Calculated properties

WC predicts that monoclinic SnAuAg4 (C2/m) (remark: doubtful: it includes the strain energy of another functional's geometry) has an energy of mixing from Ag5Sn and Au5Sn in the C2/m structure of -21.34 meV/atom.